compound & symmetry & method & remark & highest zone-center phonon [cm⁻¹] \\
\hline
ZnHgMgTe3 & Cm, No. 8 & SevenNet-0 (machine-learned potential) & without LO-TO splitting & 242 \\
FeTi5N6 & C2/m, No. 12 & DFT-PBEsol & not the ground state; without LO-TO splitting & 620 \\
AuLaBa2 & P4mm, No. 99 & DFT-PBEsol & without LO-TO splitting & 92 \\
Pd2Si & Fm-3m, No. 225 & DFT-PBEsol & without LO-TO splitting & 325 \\
Mg3RhAg2 & P4/mmm & DFT-PBEsol & without LO-TO splitting & 310 \\
Rh2Ga5 & C2/c & PET-OMAD-S (machine-learned potential) & without LO-TO splitting & 285 \\
SnAg5Se6 & C2/m, No. 12 & DFT-PBEsol & without LO-TO splitting & 189 \\
BiMg2N & R-3m, No. 166 & PET-MAD-S 1.6 (machine-learned potential) & without LO-TO splitting & 441 \\